{"compound": "AlN(0001), with OH on three in four of the top Al atoms and H2O on the rest", "system": "etch step *Al + *OH + HF(g) → *Al-F + H2O(g) (HF turning OH into H2O), 1.00 nm² cell", "method": "rev-vdW-DF2//r2SCAN+rVV10", "remark": "not checked against measurements; other bonds change too; the polar slab has an unscreened field; the surface is metastable, as it has a lower form", "barrier height measured from the adsorbed state [eV]": 0.59}
{"compound": "pristine Mo(110)", "system": "reaction BuSH → C4H9S* + H* (by C-H scission; BuSH = butanethiol), 1.12 nm² supercell", "method": "RPBE//r2SCAN+rVV10", "remark": "r2SCAN+rVV10 missed its lab check on barriers", "barrier height measured from the adsorbed state [eV]": 0.89, "apparent barrier (transition state vs. separated reactants) [eV]": 0.15}
{"compound": "amorphous Si₃N₄ with surface densities of 4.3 NH₂ and 4.3 NH per nm²", "system": "reaction N-H* + MoO2Br2 → N-MoOBr2(OH)*, 1.16 nm² supercell", "method": "rev-vdW-DF2//r2SCAN+rVV10", "remark": "r2SCAN+rVV10 missed its lab check on barriers; a lower path may exist; its edge-sharing tetrahedra may be unusually reactive; one patch of a glass that a learned potential made; the slab has a lower form", "barrier height measured from the adsorbed state [eV]": 0.87, "apparent barrier (transition state vs. separated reactants) [eV]": -0.48}
{"compound": "Cu₂O(111) surface without adsorbates", "system": "reaction HfCl4 → HfCl3* + Cl* (dissociative adsorption), 1.24 nm² surface cell", "method": "rev-vdW-DF2//r2SCAN+rVV10", "remark": "r2SCAN+rVV10 missed its lab check on barriers; the reference surface relaxed to a lower form", "ΔE‡ (from the adsorbed state) [eV]": 0.19, "apparent activation energy (TS relative to the separated reactants) [eV]": -2.52, "activation energy for the back reaction [eV]": 0.21, "effective energy barrier (largest climb from any state to any later state on the path) [eV]": 0.19}
{"compound": "Ru(0001) with 8.9 F per nm² on its terrace", "system": "etch step *RuO + *F → RuOF(g) (the Ru is an adatom, and takes F from the terrace), 1.01 nm² cell", "method": "rev-vdW-DF2//r2SCAN+rVV10", "remark": "not checked against measurements; a structure isn't fully relaxed; its electronic state is in doubt", "E_TS − E_IS [eV]": 0.03, "reverse barrier height referenced to the adsorbed products [eV]": 1.17}
{"compound": "amorphous Al₂O₃ surface with an OH density of 7.2 nm⁻²", "system": "reaction CHO2* + H* → H2 + CO2* at a full inhibitor layer of HCOOH (bound by HCOOH + OH* → CHO2* + H2O; 4.5 per nm²), 1.11 nm² supercell", "method": "optB88-vdW//r2SCAN+rVV10", "remark": "r2SCAN+rVV10 missed its lab check on layers' densities and losses; one patch of a glass that a learned potential made; the initial surface has a lower form; the slab has a lower form", "kinetic barrier [eV]": 1.78}
{"compound": "W(110) with 0.9×10¹⁴ Cl/cm² on its terrace", "system": "etch step *WCl + *Cl → WCl2(g) (the W is an adatom, and takes Cl from the terrace), 1.13 nm² surface cell", "method": "r2SCAN+rVV10", "remark": "not checked against measurements; a higher saddle may lie on the way", "forward activation energy [eV]": 0.77, "reverse barrier height referenced to the adsorbed products [eV]": 0.74}
{"compound": "otherwise H-terminated Si(001)-(2×1)", "system": "reaction SnCl4(g) → SnCl3* + Cl* (dissociative adsorption) at the two atoms of one dimer (bare Si and bare Si), 2.36 nm² surface cell", "method": "r2SCAN+rVV10", "remark": "this method missed its lab check on barriers; no saddle was found", "E_a from the start of the path [eV]": 0.00}